Calculated properties

Crystal & Symmetry & Method & Result \\
\hline
Ti$_2$CP & P6$_3$/mmc & GGA-PBEsol & thermal pressure coefficient at 300 K (PBEsol) 3.91 MPa/K \\
Rh$_2$Te$_3$ & R$\bar{3}$c & GGA-PBEsol & thermal pressure coefficient at 300 K (PBEsol) 2.28 MPa/K; abs(mean α$_L$) (PBEsol, 300 K) 7.0 ppm/K \\
YbCuAl & P$\bar{6}$2m & GGA-PBEsol & thermal pressure coefficient at 300 K (PBEsol) 3.43 MPa/K \\
ZrIrBi & F$\bar{4}$3m & GGA-PBEsol & thermal pressure coefficient at 300 K (PBEsol) 3.15 MPa/K; magnitude of (∂P/∂T)_V at 300 K from PBEsol 3.15 MPa/K \\
HfZr2S & P-6m2 & GGA-PBEsol & thermal pressure coefficient at 300 K (PBEsol) 2.98 MPa/K; magnitude of (∂P/∂T)_V at 300 K from PBEsol 2.98 MPa/K \\
YAlSi & Cmcm & GGA-PBEsol & thermal pressure coefficient at 300 K (PBEsol) 3.05 MPa/K \\
orthorhombic PrIr2B2 & No. 70 & GGA-PBEsol & thermal pressure coefficient at 300 K (PBEsol) 3.43 MPa/K; abs(mean α$_L$) (PBEsol, 300 K) 5.7 ppm/K \\
ordered Ag$_3$Cd$_{0.5}$Zn$_{0.5}$ & Fm$\bar{3}$m & GGA-PBEsol & thermal pressure coefficient at 300 K (PBEsol) 6.30 MPa/K \\
CsCl-type LaMg & - & GGA-PBEsol & thermal pressure coefficient at 300 K (PBEsol) 1.40 MPa/K; isentropic temperature-pressure coefficient (PBEsol, 300 K) 8.6 K/GPa \\
potassium hexaboride & Pm$\bar{3}$m & GGA-PBEsol & thermal pressure coefficient at 300 K (PBEsol) 1.92 MPa/K \\
L12 scandium trialuminide & - & GGA-PBEsol & thermal pressure coefficient at 300 K (PBEsol) 3.47 MPa/K \\
thorium diboride & P6/mmm & GGA-PBEsol & thermal pressure coefficient at 300 K (PBEsol) 2.95 MPa/K \\
PrBr & P6$_3$/mmc & GGA-PBEsol & thermal pressure coefficient at 300 K (PBEsol) 3.28 MPa/K; isentropic temperature-pressure coefficient (PBEsol, 300 K) 13.1 K/GPa \\
HoTa$_4$C$_5$ & I4/m & GGA-PBEsol & thermal pressure coefficient at 300 K (PBEsol) 5.39 MPa/K; abs(mean α$_L$) (PBEsol, 300 K) 6.2 ppm/K \\
Y4Se3S3 & R32 & GGA-PBEsol & thermal pressure coefficient at 300 K (PBEsol) 1.26 MPa/K; magnitude of (∂P/∂T)_V at 300 K from PBEsol 1.26 MPa/K \\
TaW$_2$ & P$\bar{3}$m1 & GGA-PBEsol & thermal pressure coefficient at 300 K (PBEsol) 4.09 MPa/K; abs(mean α$_L$) (PBEsol, 300 K) 4.8 ppm/K \\
CaPtAs & P6$_3$/mmc & GGA-PBEsol & thermal pressure coefficient at 300 K (PBEsol) 2.52 MPa/K \\
PaScOs$_2$ & Fm$\bar{3}$m & GGA-PBEsol & thermal pressure coefficient at 300 K (PBEsol) 3.88 MPa/K; abs(mean α$_L$) (PBEsol, 300 K) 7.0 ppm/K \\
SrPdH3 & Pm-3m & GGA-PBEsol & thermal pressure coefficient at 300 K (PBEsol) 3.59 MPa/K \\
ZrP & Fm-3m & GGA-PBEsol & thermal pressure coefficient at 300 K (PBEsol) 3.67 MPa/K; abs(mean α$_L$) (PBEsol, 300 K) 8.5 ppm/K \\